Computed values

Task: estimate the GFN1-xTB (tight binding) result for SnGeSi$_6$ (space group Amm2, no. 38) (+0.8% uniaxial strain along [010]).
Answer: energy difference ΔE with respect to the unstrained lattice 0.482 meV per atom and longitudinal stress in uniaxial tension (+) or compression (−) 0.842 GPa

Task: estimate the PET-OMAD-S (machine-learned potential) result for the gallium aluminum phosphide Ga$_2$AlP$_3$ (space group C222, no. 21) (-1.5% biaxial strain in the (010) plane).
Answer: energy difference ΔE with respect to the unstrained lattice 3.539 meV per atom and average in-plane stress (tensile positive) -1.883 GPa

Q: What does DFT-PBE give for a two-dimensional structure of bismuth telluride Bi$_2$Te$_3$ (+0.5% biaxial strain in its plane)?
A: The energy difference ΔE with respect to the unstrained lattice is 0.326 meV per atom and the mean in-plane 2D stress (positive = tensile) is 0.331 N/m.

Task: estimate the MEAM (force field) result for intermetallic MnFe$_2$CoNi$_8$ (space group P4/mmm, no. 123) (-3% uniaxial strain along [001]).
Answer: energy difference ΔE with respect to the unstrained lattice 5.639 meV per atom and longitudinal stress in uniaxial tension (+) or compression (−) -5.269 GPa

Task: estimate the PET-OMat-S (machine-learned potential) result for SnSi$_5$C$_6$ (space group P3m1, no. 156) (-0.8% biaxial strain in the (0001) plane).
Answer: energy difference ΔE with respect to the unstrained lattice 2.211 meV per atom and average in-plane stress (tensile positive) -3.939 GPa

Q: What does MACE-MPA-0 (machine-learned potential) give for B31 NiSi (+6.75% shear strain between [100] and [001])?
A: The energy difference ΔE with respect to the unstrained lattice is 21.89 meV per atom and the τ$_{shear}$ is 8.381 GPa.

Task: estimate the DFT (r2SCAN) result for Sn2Si3 (space group C2/m) (+2.4% shear strain between [001] and [010]).
Answer: energy difference ΔE with respect to the unstrained lattice 2.493 meV per atom and τ$_{shear}$ 1.314 GPa

Task: estimate the DFT-PBEsol result for the indium gallium oxide InGaO$_3$ (space group R3c, no. 161) (+0.8% biaxial strain in the (0001) plane).
Answer: energy difference ΔE with respect to the unstrained lattice 1.692 meV per atom and average in-plane stress (tensile positive) 3.066 GPa

Q: What does PET-OMat-S (machine-learned potential) give for the niobium nitride NbN (space group I4$_1$md, no. 109) (+1% biaxial strain in the (100) plane)?
A: The energy difference ΔE with respect to the unstrained lattice is 4.507 meV per atom and the average in-plane stress (tensile positive) is 6.439 GPa.

Task: estimate the PET-OMat-S (machine-learned potential) result for the gallium aluminum oxide GaAlO$_3$ (space group R3, no. 146) (+3% biaxial strain in the (0001) plane, other dimensions held).
Answer: energy difference ΔE with respect to the unstrained lattice 25.79 meV per atom and average in-plane stress (tensile positive) 13.07 GPa

Task: estimate the GFN1-xTB (tight binding) result for C (space group R-3m) (-0.8% biaxial strain in the (0001) plane).
Answer: energy difference ΔE with respect to the unstrained lattice 5.270 meV per atom and average in-plane stress (tensile positive) -12.35 GPa

Task: estimate the DFT (LDA) result for Ge$_2$Si (space group Pmn2$_1$, no. 31) (-3% uniaxial strain along [001]) (remark: doubtful).
Answer: energy difference ΔE with respect to the unstrained lattice 6.268 meV per atom